We ran r2SCAN+rVV10 on pyrrole adsorbed on Si(111), with one H on each top Si atom (coverage 0.87 per nm², intact) and found that its shortest nonbonded distance from adsorbate C to surface H is 2.68 Å.